DFT results

| formula | case | theory | remark | ¹¹⁵In quadrupolar coupling constant C_Q [MHz] |
|---|---|---|---|---|
| InGaZnO4 (amorphous, low density, 5.24 g/cm³) | In atom (bonded to 5 O; 3.21 Å from the defect) at an O vacancy holding one H (charge +1; as H on metal; the missing O was bonded to 2 In and 1 Ga; nearest metals In at 2.0 Å, Ga at 2.0 Å, In at 2.1 Å, Ga at 3.0 Å and In at 3.5 Å) | HSE06 on r2SCAN geometries | such values missed their lab check, which had only other elements; a learned potential made the glass | 231 |